{"compound": "Ba7Mn4O15", "space_group": "P21/c", "system": "temperature: 300", "method": "Boltzmann equation in r2SCAN+U", "mean width of the phonons, as a share of their frequency, in r2SCAN+U at 300 K [%]": 1.9, "share of the lattice thermal conductivity that is tunnelling between modes at 300 K by the Boltzmann equation in r2SCAN+U [%]": 14.34}
{"compound": "CaLaMg2Au3Te2", "space_group": "P4/nmm", "method": "r2SCAN meta-GGA", "formation energy [eV/atom]": -1.09}
{"compound": "V4Be2C5", "space_group": "R-3m", "method": "r2SCAN meta-GGA", "formation energy [eV/atom]": -0.40}
{"compound": "LuCuO3", "space_group": "Pnma", "method": "r2SCAN+U, with HSE06's ε∞", "highest vibration at Γ, with the longitudinal shift [cm⁻¹]": 626}
{"compound": "ScHf7Os8", "space_group": "Pm-3m", "system": "spin-orbit: if heavy", "method": "the Boltzmann equation for a metal (on r2SCAN's electron-phonon coupling, with PBEsol's spin-orbit correction)", "phonon-limited resistivity at 300 K in r2SCAN, with any correction for spin-orbit coupling [μΩ cm]": 3.39, "phonon-limited resistivity at 300 K along the best direction in r2SCAN, with any correction for spin-orbit coupling [μΩ cm]": 3.39, "ratio of the highest to the lowest resistivity by direction in r2SCAN, with any correction for spin-orbit coupling": 1.00, "mean free path of electrons at 300 K in r2SCAN, with any correction for spin-orbit coupling [nm]": 78.6, "Drude lifetime of the electrons at 300 K [fs]": 81.9, "resistivity at 300 K of a square wire 8 nm wide in r2SCAN, with any correction for spin-orbit coupling [μΩ cm]": 31.0}
{"compound": "AgAsSe2", "space_group": "R-3", "method": "r2SCAN+rVV10", "bulk modulus [GPa]": 32}
{"compound": "RbSr10SnSb9", "space_group": "Iba2", "method": "r2SCANh", "net magnetic moment [μB/atom]": 0.00}
{"compound": "CsRbAgIn3Te6", "space_group": "C2/c", "method": "HSE06 hybrid DFT", "computed least direct gap [eV]": 1.86}